gas-phase reaction Mg(tBu)2 → MgH(tBu) + Me2C=CH2 | ωB97M(2)//PBE0-D3(BJ) (remark: not checked against measurements) | one-step enthalpic barrier at 298 K 143.9 kJ/mol